Simulation summary

Calculations on NbMo2WSe8 [Pmm2] (+1.5% biaxial strain in the (010) plane) with r²SCAN+D3(BJ) yield a longest Mo–neighbour distance in the first coordination sphere of 2.553 Å and an out-of-plane strain normal to (010) of -0.620 %.

Calculations on GeSi2O6 [C2] (+1% biaxial strain in the (001) plane) with DFT-r2SCAN yield an E_strained − E_unstrained of 0.355 meV per atom and an average of the two in-plane principal stresses (tension taken as positive) of 0.843 GPa.

With SCAN, we obtain for B2 RuSi a volume per atom of 12.2 Å^3/atom.

With PET-OMat-S (machine-learned potential), we obtain for As3GaIn2 [P6_3mc, hexagonal] a volume per atom of 27.8 Å^3/atom.

With DFT (LDA), we obtain for a free-standing 2D crystal of Br2Zr (lattice fixed to that of ZrI2) an electron affinity χ of 4.04 eV.

Calculations on a free-standing 2D crystal of S2V (uniaxial strain ε_xx = +1.5%, x ∥ shortest lattice vector) with DFT (LDA) yield a density of electronic states g(E) within roughly 0.2 eV on either side of the Fermi level of 0.926 states/eV per atom, an electron spin polarization in an energy window around E_F of -7.47 % and a maximum local spin moment of 0.209 μ_B.

Calculations on IrPt [Pm-3m, cubic] with DFT-PBE yield a volume per atom of 15.4 Å^3/atom.

Calculations on chalcopyrite In0.5Ga0.5P ((001) in-plane biaxial strain of -3%) with DFT-PBEsol yield a calculated lowest direct band-gap energy E_dir of 1.196 eV. Experimentally, unstrained In0.5Ga0.5P (alloy, F-43m) has a band gap of 1.9 eV (298 K, direct, random alloy (disordered Ga/In)).

Calculations on C4Cr3NbTa4 [Pm, monoclinic] (applied [001]–[010] shear of +5.4%) with DFT-r2SCAN yield a calculated E_gap of 0.00 eV.

Calculations on AsFZr [P-6m2, hexagonal] (at 2 GPa) with rev-vdW-DF2 yield a volume per atom of 15.6 Å^3/atom.

Calculations on SnGeSiSe6 [P2] with PBEsol+D3(BJ) (remark: doubtful: the gap is so narrow that the bands may be inverted) yield a CBM effective mass of 0.08 m₀.

Calculations on cubic AlBiO3 with DFT-HSE06 yield a calculated lowest direct band-gap energy E_dir of 2.934 eV.

With EAM (force field), we obtain for Fe5Ni2 [C2/m] a volume per atom of 11.5 Å^3/atom.

Calculations on Cl2IK3 [P-6m2, hexagonal] with WC yield a CBM effective mass of 0.41 m₀.

Calculations on L12 Pt3Ti [Pm-3m, cubic] with optB88-vdW (remark: doubtful) yield a density of electronic states g(E) within roughly 0.2 eV on either side of the Fermi level of 0.387 states/eV per atom.

Calculations on ordered Y2Hf0.5Zr0.5O5 [Amm2, orthorhombic] with DFT-PBE yield an a-axis length of 10.91 Å, a b-axis lattice constant of 4.117 Å, a c-axis lattice parameter of 11.23 Å, a mass per unit volume of 5.170 g/cc, a mean nearest-neighbour distance of 2.128 Å and a shortest Y nearest-neighbour distance of 2.191 Å.

Calculations on HfO8Sn3 [Pm, monoclinic] ([100] axis strained uniaxially by -0.8%) with vdW-DF-cx yield a calculated lowest direct band-gap energy E_dir of 2.164 eV.

With r²SCAN+D3(BJ)-ATM, we obtain for ordered Ta0.5Nb0.5VO5 [Pm, monoclinic] ((100) in-plane biaxial strain of +2.4%) a calculated lowest direct band-gap energy E_dir of 2.048 eV.

Calculations on Ge2Si2V3W [Pm, monoclinic] (applied [010]–[100] shear of +4.5%) with rSCAN yield a density of electronic states g(E) within roughly 0.2 eV on either side of the Fermi level of 0.573 states/eV per atom.

Calculations on O3PbSn [Amm2, orthorhombic] with DFT (LDA) yield a CBM effective mass of 0.28 m₀.

Calculations on Mg2O6ScTa [Pmm2, orthorhombic] with DFT-PBE yield a CBM effective mass of 0.48 m₀.

Calculations on Ge3LiNiO8 [Pc, monoclinic] with PBE+U yield a formation energy from the elements of -1.86 eV/atom.

With BLYP, we obtain for TiMoSi4 [P2/c] a calculated E_gap of 0.00 eV.

Calculations on a free-standing 2D crystal of AuGaSeTe with rSCAN yield a density of electronic states g(E) within roughly 0.2 eV on either side of the Fermi level of 0.607 states/eV per atom.